First-principles data

At the r2SCAN level, F on O's site next to a vacancy of Si in alpha-quartz SiO2 (space group P3221) (charge +1) shows a Bader partial charge q on one oxygen atom lying 4.5 Å from the defect center of -1.61 e, a Bader partial charge q on one oxygen atom lying 4.7 Å from the defect center of -1.61 e, a Bader partial charge q on one oxygen atom lying 4.8 Å from the defect center of -1.66 e, a Bader partial charge q on one silicon atom lying 5.8 Å from the defect center of 3.22 e and a Bader partial charge q on one silicon atom lying 5.9 Å from the defect center of 3.21 e.